compound & system & functional & remark & ΔE$_B$(In 1s, initial state) with respect to the pristine-film In average [eV] & In 1s BE shift (initial state only, same atom, defective minus pristine) [eV] \\
\hline
amorphous InGaZnO4 of low density (5.24 g/cm³) & In atom (bonded to 5 O; to 4 O without the defect; 2.82 Å from the defect) at an O vacancy holding one H (charge +1; as H on metal; the missing O was bonded to 2 In and 2 Zn; nearest metals Zn at 1.7 Å, In at 2.3 Å, Zn at 2.4 Å, In at 2.8 Å and Zn at 4.3 Å) & r2SCAN meta-GGA & not checked against measurements; a learned potential made the glass; includes a lasting rearrangement of the glass; without the cell's charged background, about 0.2 eV higher per unit of positive charge; with the core hole its sign may differ & 0.20 & -0.92 \\